Computed values

When Al2Co3IrMn2 in P-4m2, tetragonal is calculated with r²SCAN, the sizes of spin moments (with spin-orbit coupling, Mn) is 3.00 μB, the sizes of spin moments (with spin-orbit coupling, Co) is 1.02 μB and the net spin moment (with spin-orbit coupling) is 8.34 μB per formula unit.

We ran r2SCAN+U+rVV10 on AuF6Ti in P-1, triclinic and found that its sizes of spin moments (with spin-orbit coupling, Au) is 0.57 μB.